DFT results

* reaction SiH<sub>3</sub>F* → SiH<sub>3</sub>* + F* on Si-terminated ZrSi<sub>2</sub>(021) (axes c < a < b): rev-vdW-DF2 (remark: DFT didn't follow the whole path) d(F–Si) at the transition state for the bond being cleaved 2.13 Å, imaginary frequency of the transition state (magnitude, rigid slab) 213 cm^-1, Bader charge on the adsorbate in the transition state (net) -0.60 e, ΔZPE‡ (forward) -0.05 eV